DFT results

(101) face of alpha-cristobalite SiO<sub>2</sub> carrying 4.9 hydroxyls per square nanometre as single silanols, surface O atom (bonded to Si, and to V of the adsorbate; 0.3 Å below the adsorbate-free surface's top heavy atom) beside the adsorbed product of the step O-VO(OiPr)2* → O-VHO(OiPr)* + Me2C=O (earlier: VO(OiPr)3 binds at O-H and loses OiPr as iPrOH), surface coverage 0.61 nm⁻²
functional: r²SCAN+rVV10
remark: the product may have lower forms
r(O-Si): 1.62 Å
surface–adsorbate O–V bond length: 1.77 Å